Q: What does one-shot HSE06 on r2SCAN+rVV10 orbitals and geometries give for a free-standing (110) slab of polar orthorhombic (Pca21) Hf$_{0.5}$Zr$_{0.5}$O$_2$ with 8 cation layers (polar c axis, layer-by-layer Hf/Zr ordering, 3 adsorbed H$_2$O per face per 37 Å² surface unit cell) (remark: not checked against measurements; sensitive to the arrangement of H; the k-mesh can miss a band edge)?
A: The two-surface average ionization energy (IE) is 6.64 eV, the E$_{ea}$ averaged over the two sides is 0.68 eV and the calculated bandgap energy (counting any surface states) is 6.0 eV.

Task: estimate the HSE06 on r2SCAN+rVV10 geometries result for a slab model of the monoclinic ZrO$_2$ (-111) surface (P21/c, free-standing, 2 cation layers) (bare slab, in-plane cell relaxed, areas from the unrelaxed cell) (remark: not checked against measurements; the k-mesh can miss a band edge).
Answer: two-surface average ionization energy (IE) 7.93 eV, E$_{ea}$ averaged over the two sides 2.34 eV and calculated bandgap energy (counting any surface states) 5.6 eV

Q: What does r2SCAN+rVV10 give for a free-standing (110) slab of tetragonal (P42/nmc) HfO$_2$ with 4 cation layers (symmetry-restricted bare slab, Miller indices for a 3.6 × 3.6 × 5.2 Å cell) (remark: the same calculation in HSE06 missed its lab check; keeps its phase only while its symmetry is held; the k-mesh can miss a band edge)?
A: The ionisation energy from the bulk band edge (mean of both faces) is 8.35 eV.

Task: estimate the one-shot HSE06 on r2SCAN+rVV10 orbitals and geometries result for an unsupported 8-cation-layer slab model of the (01-12) surface of α-Al$_2$O$_3$ (corundum, R-3c) (orientation given for a 4.8 × 4.8 × 13.0 Å bulk cell, each surface carrying 2 adsorbed HF per 24 Å²) (remark: this method missed its lab check; sensitive to the arrangement of H; the k-mesh can miss a band edge).
Answer: ionisation energy from the bulk band edge (mean of both faces) 10.66 eV